DFT results

InGaZnO4 in a low-density amorphous state at 5.53 g/cm³, In atom (bonded to 5 O; 3.46 Å from the defect) at interstitial H (charge -1; as H on metal; nearest metals In at 1.8 Å, In at 2.1 Å, Zn at 2.9 Å, In at 3.4 Å and In at 3.5 Å) by DFT-r2SCAN (remark: such values missed their lab check, which had only other elements; a learned potential made the glass; usually not the lowest form at this charge) -> indium-115 quadrupolar coupling C_Q -131 MHz, quadrupolar asymmetry parameter ηQ 0.55
In-Ga-Zn oxide (amorphous, 4:1:1 metal atomic ratio), In atom (bonded to 6 O; 2.79 Å from the defect) at interstitial H (charge -1; as a hydroxyl; nearest metals In at 2.6 Å, In at 2.6 Å, Zn at 2.7 Å, In at 2.8 Å and In at 2.8 Å) by HSE06 on r2SCAN geometries (remark: such values missed their lab check, which had only other elements; a learned potential made the glass; metals trap two of the electrons, and in HSE06 such forms are almost never as stable as charge +1) -> indium-115 quadrupolar coupling C_Q -118 MHz
amorphous In-Ga-Zn oxide (In:Ga:Zn = 2:1:1), In atom (bonded to 6 O; 3.99 Å from the defect) at an O vacancy holding one H (charge +1; as H on metal; the missing O was bonded to 3 In and 1 Zn; nearest metals In at 1.9 Å, In at 2.5 Å, Zn at 2.6 Å, In at 2.7 Å and In at 3.3 Å) by LAK on r2SCAN geometries (remark: such values missed their lab check, which had only other elements; a learned potential made the glass; includes a lasting rearrangement of the glass) -> indium-115 quadrupolar coupling C_Q -247 MHz
In-Ga-Zn oxide (amorphous, 3:2:1 metal atomic ratio), In atom (bonded to 6 O at 2.11 to 2.57 Å), sample 2, generated by quenching, no defect introduced by HSE06 on r2SCAN geometries (remark: such values missed their lab check, which had only other elements; a learned potential made the glass) -> indium-115 quadrupolar coupling C_Q 297 MHz
amorphous In-Ga mixed oxide with a molar In-to-Ga ratio of 1:1, In atom (bonded to 6 O at 2.00 to 2.40 Å), sample 4, generated by quenching, no defect introduced by HSE06 on r2SCAN geometries (remark: such values missed their lab check, which had only other elements; a learned potential made the glass) -> indium-115 quadrupolar coupling C_Q -402 MHz
amorphous In-Ga-Zn oxide (In:Ga:Zn = 5:1:3), In atom (bonded to 6 O and 1 H; to 5 O without the defect; 2.06 Å from the defect) at interstitial H (charge -1; as H on metal; nearest metals In at 1.9 Å, In at 2.1 Å, Ga at 2.2 Å, Zn at 3.0 Å and Zn at 3.1 Å) by LAK on r2SCAN geometries (remark: such values missed their lab check, which had only other elements; a learned potential made the glass; usually not the lowest form at this charge) -> indium-115 quadrupolar coupling C_Q -160 MHz
In-Ga-Zn oxide (amorphous, 1:1:2 metal atomic ratio), In atom (bonded to 6 O at 2.06 to 2.60 Å), sample 2, generated by quenching, no defect introduced by DFT-r2SCAN (remark: such values missed their lab check, which had only other elements; a learned potential made the glass) -> indium-115 quadrupolar coupling C_Q -288 MHz, quadrupolar asymmetry parameter ηQ 0.28
amorphous In-Ga mixed oxide with a molar In-to-Ga ratio of 3:1, In atom (bonded to 6 O; 3.69 Å from the defect) at an O vacancy holding two H (charge +2; as one H on metal and a hydroxyl; the missing O was bonded to 2 In and 2 Ga; nearest metals Ga at 2.0 Å, In at 2.2 Å, Ga at 2.2 Å, In at 2.7 Å and Ga at 3.4 Å) by DFT-r2SCAN (remark: such values missed their lab check, which had only other elements; a learned potential made the glass) -> indium-115 quadrupolar coupling C_Q -254 MHz, quadrupolar asymmetry parameter ηQ 0.84
amorphous In-Zn mixed oxide with a molar In-to-Zn ratio of 5:1, In atom (bonded to 6 O; 3.77 Å from the defect) at an O vacancy (charge 0; the missing O was bonded to 4 In; nearest metals In at 2.0 Å, In at 2.1 Å, In at 2.3 Å, In at 2.4 Å and In at 3.5 Å) by HSE06 on r2SCAN geometries (remark: such values missed their lab check, which had only other elements; a learned potential made the glass; it may ionize in a larger cell) -> indium-115 quadrupolar coupling C_Q -118 MHz
In-Ga-Zn oxide (amorphous, 3:1:1 metal atomic ratio), In atom (bonded to 6 O; 3.70 Å from the defect) at an O vacancy (charge +2; the missing O was bonded to 2 In, 1 Ga and 1 Zn; nearest metals Zn at 2.1 Å, In at 2.5 Å, In at 2.5 Å, Ga at 2.7 Å and In at 3.5 Å) by LAK on r2SCAN geometries (remark: such values missed their lab check, which had only other elements; a learned potential made the glass; includes a lasting rearrangement of the glass) -> indium-115 quadrupolar coupling C_Q -160 MHz
amorphous In2O3, In atom (neighbours O at 2.09, 2.12, 2.14, 2.22, 2.33 and 2.34 Å; nearest metal In at 3.37 Å; 2.57 Å from the defect) at interstitial H (charge +1; as a hydroxyl; nearest metals In at 2.5 Å, In at 2.6 Å, In at 2.7 Å, In at 2.8 Å and In at 3.0 Å) by LAK on r2SCAN geometries (remark: such values missed their lab check, which had only other elements; a learned potential made the glass) -> indium-115 quadrupolar coupling C_Q -210 MHz, quadrupolar asymmetry parameter ηQ 0.56
amorphous In-Ga mixed oxide with a molar In-to-Ga ratio of 1:2, In atom (neighbours O at 2.11, 2.13, 2.15 and 2.19 Å; H at 1.83 Å; nearest metal Ga at 3.09 Å; 1.83 Å from the defect) at an O vacancy holding one H (charge +1; as H on metal; the missing O was bonded to 1 In and 3 Ga; nearest metals Ga at 2.1 Å, Ga at 2.1 Å, In at 2.2 Å, Ga at 2.4 Å and Ga at 3.2 Å) by HSE06 on r2SCAN geometries (remark: such values missed their lab check, which had only other elements; a learned potential made the glass) -> indium-115 quadrupolar coupling C_Q 287 MHz, quadrupolar asymmetry parameter ηQ 0.33
In-Ga-Zn oxide (amorphous, 5:1:6 metal atomic ratio), In atom (bonded to 5 O; to 6 O without the defect; 2.34 Å from the defect) at an O vacancy (charge +2; the missing O was bonded to 3 In; nearest metals In at 2.3 Å, In at 2.5 Å, In at 3.0 Å, In at 3.2 Å and In at 3.3 Å) by LAK on r2SCAN geometries (remark: such values missed their lab check, which had only other elements; a learned potential made the glass; includes a lasting rearrangement of the glass; the sign means little, as η is near 1) -> indium-115 quadrupolar coupling C_Q -264 MHz
In-Ga-Zn oxide (amorphous, 3:1:2 metal atomic ratio), In atom (bonded to 5 O at 2.07 to 2.41 Å), sample 4, generated by quenching, no defect introduced by HSE06 on r2SCAN geometries (remark: such values missed their lab check, which had only other elements; a learned potential made the glass; the sign means little, as η is near 1) -> indium-115 quadrupolar coupling C_Q -286 MHz
amorphous In-Zn mixed oxide with a molar In-to-Zn ratio of 1:1, In atom (bonded to 5 O; 2.18 Å from the defect) at an O vacancy (charge +2; the missing O was bonded to 3 In and 1 Zn; nearest metals Zn at 2.1 Å, In at 2.2 Å, In at 2.5 Å, In at 2.7 Å and Zn at 3.4 Å) by DFT-r2SCAN (remark: such values missed their lab check, which had only other elements; a learned potential made the glass) -> indium-115 quadrupolar coupling C_Q 305 MHz, quadrupolar asymmetry parameter ηQ 0.26
amorphous In-Ga mixed oxide with a molar In-to-Ga ratio of 2:1, In atom (bonded to 5 O; to 6 O without the defect; 3.40 Å from the defect) at an O vacancy holding one H (charge -1; as H on metal; the missing O was bonded to 2 In and 1 Ga; nearest metals In at 1.4 Å, In at 1.9 Å, Ga at 2.2 Å, In at 3.4 Å and In at 3.4 Å) by HSE06 on r2SCAN geometries (remark: such values missed their lab check, which had only other elements; a learned potential made the glass; metals trap two of the electrons, and in HSE06 such forms are almost never as stable as charge +1) -> indium-115 quadrupolar coupling C_Q -273 MHz
In-Ga-Zn oxide (amorphous, 1:1:4 metal atomic ratio), In atom (bonded to 6 O; 2.77 Å from the defect) at interstitial H (charge -1; as a hydroxyl; nearest metals Ga at 2.5 Å, Zn at 2.7 Å, In at 2.8 Å, Ga at 3.4 Å and Zn at 3.6 Å) by LAK on r2SCAN geometries (remark: such values missed their lab check, which had only other elements; a learned potential made the glass; metals trap two of the electrons, and in HSE06 such forms are almost never as stable as charge +1; includes a lasting rearrangement of the glass) -> indium-115 quadrupolar coupling C_Q -208 MHz
In-Ga-Zn oxide (amorphous, 1:3:2 metal atomic ratio), In atom (bonded to 5 O; to 6 O without the defect; 2.76 Å from the defect) at interstitial H (charge -1; as H on metal; nearest metals Zn at 1.9 Å, In at 1.9 Å, Ga at 2.6 Å, In at 2.8 Å and Zn at 2.8 Å) by LAK on r2SCAN geometries (remark: such values missed their lab check, which had only other elements; a learned potential made the glass; usually not the lowest form at this charge; includes a lasting rearrangement of the glass) -> indium-115 quadrupolar coupling C_Q 181 MHz
amorphous In-Ga-Zn oxide (In:Ga:Zn = 1:4:1), In atom (bonded to 5 O; 2.97 Å from the defect) at interstitial H (charge +1; as a hydroxyl; nearest metals Ga at 2.5 Å, Zn at 2.5 Å, In at 3.0 Å, Ga at 3.4 Å and In at 3.4 Å) by LAK on r2SCAN geometries (remark: such values missed their lab check, which had only other elements; a learned potential made the glass) -> indium-115 quadrupolar coupling C_Q 223 MHz
In-Ga-Zn oxide (amorphous, 2:3:1 metal atomic ratio), In atom (bonded to 5 O; 3.86 Å from the defect) at an O vacancy holding two H (charge +2; as one H on metal and a hydroxyl; the missing O was bonded to 1 In and 2 Ga; nearest metals Ga at 2.0 Å, In at 2.0 Å, Ga at 2.5 Å, Zn at 3.5 Å and Ga at 3.5 Å) by HSE06 on r2SCAN geometries (remark: such values missed their lab check, which had only other elements; a learned potential made the glass) -> indium-115 quadrupolar coupling C_Q 220 MHz